{"formula": "ordered Ta1.5Nb1.5VN4", "sg": "P3m1, trigonal", "case": "uniaxial strain ∥ [11-20]: -3%", "xc": "r²SCAN", "lattice parameter c [Å]": 22.66, "density ρ [g/cc]": 10.61, "average nearest-neighbor distance ⟨d_NN⟩ [Å]": 2.158, "shortest Nb nearest-neighbour distance [Å]": 2.194, "distance from niobium to the furthest atom in its first coordination sphere [Å]": 2.232, "average transverse strain [%]": 0.596}
{"formula": "HfN2V", "sg": "P4/mmm, tetragonal", "case": "uniaxial strain ∥ [100]: -2.4%", "xc": "PBE", "remark": "not the ground state", "lattice parameter c [Å]": 4.399, "density ρ [g/cc]": 10.24, "average nearest-neighbor distance ⟨d_NN⟩ [Å]": 2.179, "shortest V nearest-neighbour distance [Å]": 2.179, "distance from vanadium to the furthest atom in its first coordination sphere [Å]": 2.199, "average transverse strain [%]": 0.620}